{"formula": "α-cristobalite SiO₂(101) surface with 4.9 single silanols/nm²", "case": "etch step (*O)2SiF2 + COF2(g) → (*O)SiF3 + *OCOF (COF2 breaking the Si-O back bond; once the site has reacted with 1 HF), 1.63 nm² slab model", "xc": "HSE06-D3(BJ)//r2SCAN+rVV10", "calculated gap of the thin slab with its surface states (before the step) [eV]": 7.72, "highest occupied level of the slab (before the step, relative to vacuum) [eV]": -9.14, "lowest unoccupied level of the slab (before the step, relative to vacuum) [eV]": -1.41, "calculated gap of the thin slab with its surface states (at the transition state) [eV]": 7.70, "calculated gap of the thin slab with its surface states (with the products adsorbed) [eV]": 7.57}